Computed values

| formula | system | theory | log10 of the forward rate coefficient in s⁻¹ at 200 °C | log10 of the forward rate coefficient in s⁻¹ at 300 °C | log10 of the forward rate coefficient in s⁻¹ at 400 °C | log10 of the site-normalized backward rate constant in s⁻¹ at unit coverages, 300 °C |
|---|---|---|---|---|---|---|
| reaction hfac* → CHC(CF3)O* + CF3CO* on Rh(111) | hfac: hexafluoroacetylacetonate | harmonic transition-state theory on RPBE//rev-vdW-DF2 | 7.7 | 8.7 | 9.5 | 4.8 |